Simulation summary

| crystal | symmetry | system | functional | remark | result |
|---|---|---|---|---|---|
| Na2LiCoH6(11-20) surface | P-3m1, trigonal | 5.0 Å thin film | HISS | - | electron affinity 1.47 eV |
| Ba2SrPbO5 | P-42m | - | MS1 | doubtful | harmonic mean of the directional hole effective masses 1.301 mₑ |
| ordered Ga0.5Al0.5P(100) surface | C2/m, monoclinic | 19.3 Å thin film | GGA-PBEsol | - | electron affinity 4.13 eV |
| Ba3MgAg2 | P4/mmm | Au substituting for Ag, 1 in 8 | rev-vdW-DF2 | doubtful: it includes the strain energy of another functional's geometry | ΔE_sub -0.95 eV |